Computed values

| Crystal | Symmetry | Case | Theory | Remark | Result |
|---|---|---|---|---|---|
| a-SiO2 (4.1 OH/nm²) | - | reaction O-[C4H12NSi]* + MoO2Cl2 → O-MoOCl2(O[C4H12NSi])* at a full inhibitor layer of bis(dimethylamino)dimethylsilane (bound by SiMe2(NMe2)2 + H* → SiC4H12N* + C2H7N; 2.1 per nm²), less one molecule per cell,, slab cell with a surface area of 1.45 nm² | optB88-vdW//r2SCAN+rVV10 | not checked against measurements; from a constrained structure, not a true saddle; one patch of a glass that a learned potential made; the reference layer relaxed to a lower form; the slab has a lower form | ETS − E(separated reactants) 0.85 eV; transition-state energy relative to the adsorbed state 1.55 eV |
| Cl substituting for Mo at the coincidence interface of tetragonal MoSi2(110) with β-Si3N4(0001) | - | solute occupying the most open Mo site, one per 0.53 nm², surface cells matched 3:1, rotated by 29.9°, Si3N4 strained 3.1% and 2.8% | r2SCAN meta-GGA | not checked against measurements; an idealized interface, with no sites tried inside the Si3N4 | segregation energy relative to a substitutional site in bulk MoSi2 (negative = favorable segregation) -5.85 eV |
| diamond cubic Si | Fd-3m | interstitial Fe, charge +1, spin 3/2, about C3v symmetry, nucleus: Fe with 10 Si at 2.42 to 2.80 Å, part of the defect and with the most spin | HSE06 hybrid DFT | - | ∫(ρ↑ − ρ↓) dV over the atom's Voronoi cell 2.766 electrons; s contribution to the site's PAW-sphere spin magnetisation 0.016 electrons; l = 1 component of the spin population in the atom's PAW sphere 0.016 electrons; d-projected spin magnetization within the atom's PAW sphere 2.699 electrons |
| a-InGaZnO4 obtained at a quenching rate of 3 K ps⁻¹ | - | Ga atom (bonded to 4 O; 2.64 Å from the defect) at interstitial H (charge -1; as H on metal; nearest metals Ga at 1.6 Å, Zn at 1.8 Å, Zn at 2.5 Å, Ga at 2.6 Å and Zn at 2.7 Å) | r2SCAN meta-GGA | not checked against measurements; a learned potential made the glass; usually not the lowest form at this charge; without the cell's charged background, about 0.2 eV higher per unit of positive charge; with the core hole its sign may differ | initial-state Ga 1s core-level shift (CLS) from the mean Ga binding energy in the defect-free film -0.19 eV; defect-induced initial-state shift in the Ga 1s binding energy of the same atom -0.07 eV |
| wurtzite Al0.67Sc0.33N with Lu on 8.33% of the cation sites | - | stress-free, one quasi-random Al28Sc16Lu4N48 cell, single domain | GGA-PBEsol | the same calculation in r2SCAN+rVV10 missed its lab check | 33 component of the piezoelectric strain tensor d 41.1 pm/V; 31 component of the piezoelectric strain tensor d -14.8 pm/V; 15 component of the piezoelectric strain tensor d -2.5 pm/V; piezoelectric strain coefficient d33,f of a laterally clamped film, along c 17.25 pm/V |
| N/Ti-terminated TiN(100) with adsorbed CH2CHCH | - | - | rev-vdW-DF2 | - | net charge of the adsorbed species by Bader analysis -0.96 e; adsorption-induced work function change at a coverage of one adsorbate per 1.07 nm² 0.71 eV; highest harmonic vibrational frequency of the adsorbate 2936 cm^-1 |
| hybrid organosilica glass (SiCOH) with CH2 substituted for one in four bridging oxygens (simulation cell Si32C16O48H32) | - | one CH4 molecule, TS, bottleneck of a single cell, ring of 8 Si + 2 C + 6 O, center 1.49 Å from nearest unperturbed host atom, min. contact H–H 2.07 Å | r2SCAN+rVV10 | the glass is a bond-switching model | net molecular charge (Bader) 0.00 e; maximum intramolecular bond length d_max 1.089 Å; maximum atomic displacement of the glass 1.38 Å; distortion energy of the glass matrix 0.56 eV |
| amorphous In-Zn oxide (In:Zn = 1:1) | - | In atom (bonded to 5 O; to 6 O without the defect; 2.61 Å from the defect) at an O vacancy (charge 0; the missing O was bonded to 2 In and 3 Zn; nearest metals Zn at 1.7 Å, In at 2.0 Å, Zn at 2.2 Å, Zn at 2.6 Å and In at 2.6 Å) | r2SCAN meta-GGA | not checked against measurements; a learned potential made the glass; with the core hole its sign may differ | initial-state In 1s core-level shift (CLS) from the mean In binding energy in the defect-free film -0.05 eV; defect-induced initial-state shift in the In 1s binding energy of the same atom 0.29 eV |
| the reaction HCO* → CO* + H* on Rh(211) | - | - | rev-vdW-DF2 | this method missed its lab check | activation energy (Ea) relative to the adsorbed reactant state 0.09 eV |
| amorphous phase of Y2Si2O7 | - | reaction Si-O + H2O → Si-OH + H-O of one molecule with one Si-O bond, one typical bond, r(Si–O) = 1.66 Å, CN(attacked Si) = 4 O, CN(leaving O) = 1 Si + 2 Y, θ at O = 99°, 126° relative to the bond | transition-state theory on r2SCAN+rVV10 | not checked against measurements; a learned potential made the glass; other bonds change too; the search is unsure in glasses with a metal; includes the molecule's move from another atom, where it may react more easily; rough, as the saddle's unstable mode wasn't resolved; a higher saddle may lie on the way; no tunnelling or back reaction | log₁₀ of the elementary-step rate constant in s⁻¹ once the molecule has reached the bond, at 400 °C 8.1; log₁₀ of the elementary-step rate constant in s⁻¹ once the molecule has reached the bond, at 900 °C 10.3 |
| CH2NH2* dissociation to CH2NH* + H* at the (110) surface of tungsten | - | - | harmonic transition-state theory on RPBE//rev-vdW-DF2 | - | log10 of the rate constant of the forward reaction in s⁻¹ at 200 °C 3.7; log10 of the rate constant of the forward reaction in s⁻¹ at 300 °C 5.3; log10 of the rate constant of the forward reaction in s⁻¹ at 400 °C 6.5; log10 of the backward rate constant in site⁻¹ s⁻¹ at 300 °C and unit coverages -2.9 |
| Ru(0001)-(2×2) with 0.25 ML of O in hcp sites | - | surface Ru atom (bonded to 9 Ru, and to Br of the adsorbate; 1.2 Å below the adsorbate-free surface's top heavy atom; one of 2 alike) beside intact adsorbed HfBr4, adsorbed at an areal density of 0.99/nm² | r2SCAN+rVV10 | partly dissociated, with a bond stretched by over 18%; a bond of the surface opens | Ru-Ru bond length (min) 2.56 Å; longest Ru-Ru bond distance 2.74 Å; Ru–Br bond length to the adsorbate 2.68 Å |